Simulation summary

Task: estimate the r2SCANh result for NbIrPb (F-43m).
Answer: atomic volume 20.6 Å3/atom

Task: estimate the r2SCAN+D3(BJ)-ATM result for Cu$_2$SnBr$_6$ (#148) (at 8 gigapascals).
Answer: atomic volume 21.5 Å3/atom

Task: estimate the r2SCAN+rVV10 result for WRhNi$_4$ (#216).
Answer: atomic volume 11.5 Å3/atom

Q: What does SevenNet-l3i5 (machine-learned potential) give for WAlS$_4$ (#65)?
A: The atomic volume is 19.4 Å3/atom.

Task: estimate the MACE-MPA-0 (machine-learned potential) result for ordered Sn$_{0.25}$Si$_{0.25}$Ge$_{0.5}$ (#26).
Answer: atomic volume 25.1 Å3/atom

Q: What does DFT (PBEsol) give for Ag$_2$CoAl$_3$ (#123)?
A: The atomic volume is 14.4 Å3/atom.

Task: estimate the DFT (PBEsol) result for Ti$_3$MoC$_2$As$_2$ (#156).
Answer: atomic volume 12.9 Å3/atom

Q: What does DFT (r2SCAN) give for ordered Cd$_{0.5}$Mg$_{0.5}$Te (#25)?
A: The atomic volume is 34.5 Å3/atom.